{"formula": "CoPdSi2", "sg": "P21", "case": "-4.5% biaxial strain in the (001) plane, other dimensions held", "xc": "PBEsol", "mean NN distance [angstrom]": 2.307, "shortest Pd nearest-neighbour distance [angstrom]": 2.363, "longest center-to-vertex distance in the Pd coordination polyhedron [angstrom]": 2.831}
{"formula": "Bi3SbS6", "case": "sheet", "xc": "LDA", "mean NN distance [angstrom]": 2.692, "thickness between the outermost atoms [angstrom]": 6.541, "lattice parameter a [angstrom]": 3.920, "lattice parameter b [angstrom]": 6.807, "average first-shell bond length around the S site [angstrom]": 2.797}
{"formula": "Ni", "case": "+1.5% equibiaxial strain in (111), other strain components zero", "xc": "PBEsol", "mean NN distance [angstrom]": 2.460, "shortest Ni nearest-neighbour distance [angstrom]": 2.460, "longest center-to-vertex distance in the Ni coordination polyhedron [angstrom]": 2.484}
{"formula": "Cd1 Cl2", "case": "nanosheet", "xc": "PBEsol", "mean NN distance [angstrom]": 2.624, "thickness between the outermost atoms [angstrom]": 2.863, "lattice parameter a [angstrom]": 3.810, "average Cd-site bond length (6 nearest neighbors) [angstrom]": 2.624}
{"formula": "Cd1 Cu1", "sg": "Amm2", "case": "lattice fixed to that of AuCu", "xc": "PBEsol", "mean NN distance [angstrom]": 2.607, "average Cd-site bond length (10 nearest neighbors) [angstrom]": 2.696}
{"formula": "TiVWGe6", "sg": "P2", "case": "+2.4% uniaxial strain along [010], other dimensions held", "xc": "PBE", "mean NN distance [angstrom]": 2.675, "shortest Ti nearest-neighbour distance [angstrom]": 2.702, "longest center-to-vertex distance in the Ti coordination polyhedron [angstrom]": 2.858}
{"formula": "Mn2 Se1 Te1", "sg": "R-3m", "case": "[11-20], [1-100] shear strain component = +3.6%", "xc": "PBEsol", "mean NN distance [angstrom]": 2.657, "shortest Se nearest-neighbour distance [angstrom]": 2.607, "longest center-to-vertex distance in the Se coordination polyhedron [angstrom]": 2.657}
{"formula": "Ga1 Te1", "case": "nanosheet, lattice fixed to that of GaSe", "xc": "PBE", "mean NN distance [angstrom]": 2.534, "thickness between the outermost atoms [angstrom]": 5.292, "average Te-site bond length (3 nearest neighbors) [angstrom]": 2.620}
{"formula": "MnP-type NiSi", "sg": "Pnma", "case": "+2% biaxial strain in the (001) plane, other dimensions held", "xc": "PBE", "mean NN distance [angstrom]": 2.311, "shortest Ni nearest-neighbour distance [angstrom]": 2.311, "longest center-to-vertex distance in the Ni coordination polyhedron [angstrom]": 2.738}
{"formula": "CsCl-type BeNi", "case": "+1.6% equibiaxial strain in (001), other strain components zero", "xc": "PBEsol", "mean NN distance [angstrom]": 2.261, "shortest Be nearest-neighbour distance [angstrom]": 2.261, "longest center-to-vertex distance in the Be coordination polyhedron [angstrom]": 2.261}
{"formula": "B1 Hf1", "sg": "Fm-3m", "case": "lattice fixed to that of HfC", "xc": "PBE", "mean NN distance [angstrom]": 2.329, "average B-site bond length (6 nearest neighbors) [angstrom]": 2.329}
{"formula": "Ge2 N8 Si1 Sn3", "sg": "Pm", "case": "+2% equibiaxial strain in (001), other strain components zero", "xc": "r2SCAN", "mean NN distance [angstrom]": 1.881, "shortest N nearest-neighbour distance [angstrom]": 1.743, "longest center-to-vertex distance in the N coordination polyhedron [angstrom]": 2.119}